Calculated properties

Formula  Case  Method  Remark  Result
Al_2 cluster on the clean distorted cubic TaN(100) surface  most stable configuration found, no reaction with the surface  RPBE  the same calculation in r2SCAN+rVV10 missed its lab check; a soft, vacancy-free slab, unlike the real crystal  −E_form per atom of the adsorbed cluster, relative to isolated adatoms (positive = stable) 0.12 eV; ΔE for detaching one adatom to infinite separation on the surface 0.24 eV; formation energy per atom relative to the bulk metal 0.41 eV; Eb = (E_slab + n E_atom − E_cluster/slab)/n 2.74 eV
Mo4 cluster on Ti(0001)  most stable configuration found, no reaction with the surface  DFT (PBEsol)  the same calculation in r2SCAN+rVV10 missed its lab check; includes a change of the slab's own moment; rests on an intact structure that is metastable against reacting with the surface; the program warned about an electronic state; the slab's magnetism may be an artefact  −E_form per atom of the adsorbed cluster, relative to isolated adatoms (positive = stable) 0.58 eV; ΔE for detaching one adatom to infinite separation on the surface 0.93 eV
Ti_2 on the (101) surface of α-cristobalite SiO₂ bearing 4.9 F atoms per nm²  most stable configuration found, no reaction with the surface  r2SCAN+rVV10  this method missed its lab check; rests on an intact structure that is metastable against reacting with the surface; the flat form isn't level  −E_form per atom of the adsorbed cluster, relative to isolated adatoms (positive = stable) 1.62 eV; ΔE for detaching one adatom to infinite separation on the surface 3.24 eV; formation energy per atom relative to the bulk metal 3.00 eV; Eb = (E_slab + n E_atom − E_cluster/slab)/n 1.87 eV
3-atom Co cluster adsorbed on Si(111) whose top Si atoms each carry one CH₃  most stable configuration found, no reaction with the surface  r2SCAN+rVV10  this method missed its lab check; an atom lies within the surface; may include a change of the surface itself; includes the cost of raising sunken adatoms to the surface; the flat form isn't level  −E_form per atom of the adsorbed cluster, relative to isolated adatoms (positive = stable) 0.13 eV; ΔE for detaching one adatom to infinite separation on the surface -0.27 eV